Crystal & Symmetry & System & Theory & Result & observed \\
\hline
Co2AgCu & R3m & - & DFT (PBEsol) & formation energy 0.2 eV per atom & - \\
C & Fd-3m & - & HSE06@PBE & computed band gap 5.2 eV & band gap = 5.5 eV (diamond, bulk) \\
YGe$_2$ & #191 & - & DFT (PBEsol) & volume 21 Å³ per atom & - \\
SnGeSi2O8 & Cmmm & at 15 GPa & HSE06@PBE & computed smallest direct gap 5.244 eV & - \\